Calculated properties

Compound & Case & Functional & Remark & Result \\
\hline
(N₂)_i in amorphous In–Ga–Zn–O (In:Ga:Zn = 4:1:1) & Fermi level at the conduction band minimum, against N2 gas & r²SCAN & a learned potential made the glass; not checked against measurements; without dispersion & standard deviation over sites beside voids of the formation energy (charge 0) 0.32 eV \\
an interstitial H2 molecule in amorphous InGaZnO4 & Fermi level at the conduction band minimum, against H2 gas & HSE06 & a learned potential made the glass; not checked against measurements & standard deviation over sites beside voids of the formation energy (charge 0, where H2 stays whole) 0.09 eV \\
(N₂)_i in amorphous In–Ga–Zn–O (In:Ga:Zn = 5:1:6) & Fermi level at the conduction band minimum, against N2 gas & DD-PBE0 & a learned potential made the glass; not checked against measurements; without dispersion & standard deviation over sites beside voids of the formation energy (charge 0) 0.30 eV \\
(O₂)_i in a-InZnO (In:Zn = 5:1) & Fermi level at the conduction band minimum, against O2 gas & HSE06 (relaxed in HSE06) & a learned potential made the glass; not checked against measurements, and a related check on crystals missed; without dispersion & standard deviation over sites beside voids of the formation energy (charge 0) 0.27 eV; standard deviation over sites beside voids of the formation energy (charge -1) 0.38 eV; standard deviation over sites beside voids of the formation energy (charge -2) 0.40 eV \\
one added water molecule (whole or as two hydroxyls) in amorphous In-Ga-Zn oxide (In:Ga:Zn = 3:2:1) & Fermi level at the conduction band minimum, against water vapour & DD-PBE0 & a learned potential made the glass; not checked against measurements, and a related check on crystals missed; without dispersion & standard deviation over sites beside voids of the formation energy (charge 0, as two hydroxyls) 0.42 eV; standard deviation over sites beside voids of the formation energy (charge 0, as a whole molecule) 0.25 eV \\
an interstitial N2 molecule in amorphous In-Ga-Zn oxide (In:Ga:Zn = 4:2:3) & Fermi level at the conduction band minimum, against N2 gas & DD-PBE0 & a learned potential made the glass; not checked against measurements; without dispersion & standard deviation over sites beside voids of the formation energy (charge 0) 0.40 eV \\